wurtzite AlN (P63mc), Mo on Al's site, charge -1, spin 2, about C1 symmetry, nucleus: N with 3 Al at 1.82 to 1.84 Å and 1 Mo at 2.18 Å, 2.18 Å from the atom with the most spin / DD-PBE0 on HSE06 geometries / isotropic hyperfine parameter A_iso of ¹⁴N 1.32 MHz / nitrogen-14 anisotropic hyperfine parameter (A∥ − a)/2 -0.41 MHz / spin-up minus spin-down electron count in the atom's Voronoi cell 0.144 electrons
MgO (Fm-3m), Li on Mg's site next to Sc on Mg's site, charge +1, spin 1/2, about Cs symmetry, nucleus: O with 5 Mg at 2.14 to 2.21 Å and 1 Li at 2.32 Å, with the most spin / HSE (remark: HSE06, which gave the structure, may spread the hole too far) / atomic p spin population ρp (PAW sphere) 0.535 electrons
diamond (Fd-3m) with 1.56% of the C atoms replaced by In (2.8×10²¹ cm⁻³), periodically repeated neutral dopants, lattice constants fixed at the undoped r2SCAN values, no SOC / LAK on r2SCAN geometries (remark: not checked against measurements; the valence band edge is ill-defined) / theoretical average energy of the lowest minority-spin dopant band in the gap above the VB edge 0.63 eV / theoretical minimum energy of the lowest spin-minority impurity band in the band gap, measured from the valence band maximum 0.37 eV / theoretical top of the lowest minority-spin impurity band in the gap above the valence band edge 1.40 eV / occupancy f of the lowest minority-spin impurity band (IB) in the gap 97 % / localisation on the In atom of the lowest minority-spin in-gap impurity band 29 % / contribution from atoms neighbouring the In impurity to the lowest-lying minority-spin defect band in the gap 38 %
a 6-atom Sb cluster on Ag(111), lowest form found, unreacted with the surface / RPBE (remark: the same calculation in r2SCAN+rVV10 missed its lab check; a larger cell may hold a lower, longer shape) / Eb = [n E_adatom/slab − E_cluster/slab − (n − 1) E_slab]/n 0.39 eV / binding energy of one atom to the rest of the adsorbed cluster, relative to an isolated adatom (positive if bound) 0.26 eV / cluster binding energy per atom with respect to atoms in vacuum (> 0 if bound) 2.43 eV / splitting energy into 4-atom + 2-atom adsorbed clusters 0.15 eV / splitting energy into 3-atom + 3-atom adsorbed clusters -0.26 eV
amorphous In-Ga-Zn oxide (In:Ga:Zn = 2:3:1), In atom (neighbours O at 2.09, 2.12, 2.15, 2.18, 2.32 and 2.36 Å; nearest metal In at 2.99 Å; 4.01 Å from the defect) at an O vacancy with one H 3.0 Å away (charge 0; as H on metal; the missing O was bonded to 2 In, 1 Ga and 1 Zn; the metals nearest to the vacant site are In at 1.9 Å, In at 2.0 Å, In at 2.6 Å, In at 2.9 Å and In at 3.4 Å) / LAK on r2SCAN geometries (remark: a learned potential made the glass; the structure isn't a minimum in HSE06; this form is never the stable one in HSE06) / spin-up minus spin-down s-electron count in the atomic PAW sphere 0.002 electrons / p-electron spin moment of the atom within its PAW sphere 0.000 electrons / net spin of d character in the atom's projector augmented-wave sphere 0.000 electrons
Si2N2O (No. 36), substitutional Sc impurity at the Si site, charge +1, spin 1, about C1 symmetry, nucleus: Sc with 1 O at 1.85 Å and 4 N at 1.97 to 2.87 Å, part of the defect, 2.17 Å from the atom with the most spin / PBEsol on HSE06 geometries / spin-up minus spin-down electron count in the atom's Voronoi cell -0.006 electrons
reactant-side complex (gas-phase oxidative addition, CoH(PF3)3 + CH3CH2I → CoH(C2H5)I(PF3)3), spin-zero state / r2SCAN-D4//ωB97X-D3(BJ) (remark: not checked against measurements) / enthalpy at 298 K with respect to the infinitely separated reactants -113.2 kJ/mol
interstitial H near the interface of amorphous Al2O3 on β-Ga2O3(-201), 0.2 Å into the β-Ga2O3 from interface 1, bonded to 1 O at charge +1, bonded to 3 Al at charge -1 / HSE (remark: one site in one model; one charge is only metastable; includes a wider rearrangement of the stack; not converged with the cell's size; this method missed its lab check; includes rebonding) / mass-weighted structural difference between the equilibrium geometries in charge states +1 and -1 15.2 amu^½ Å